First-principles data

LAK on r2SCAN geometries gives an In atom (bonded to 5 O; 2.65 Å from the defect) at an O vacancy holding two H (charge 0; as two H on metals; the missing O was bonded to 1 Ga and 2 Zn; nearest metals Ga at 1.8 Å, Zn at 2.0 Å, Zn at 2.8 Å, In at 2.9 Å and Ga at 3.7 Å) in amorphous InGaZnO4 of low density (4.75 g/cm³) (remark: such values missed their lab check, which had only other elements; a learned potential made the glass) a quadrupole coupling C_Q of ¹¹⁵In of -151 MHz.